Crystal; Case; Method; net number of unpaired spins at a separation of 0.7 Å; net number of unpaired spins at a separation of 0.8 Å; net number of unpaired spins at a separation of 0.9 Å; net number of unpaired spins at a separation of 1 Å; net number of unpaired spins at a separation of 1.1 Å; net number of unpaired spins at a separation of 1.2 Å
neutral Sc atom interacting with a neutral Pb atom in vacuum; lowest-energy spin-unrestricted solution found; scalar-relativistic r²SCAN; 3; 3; 3; 3; 3; 1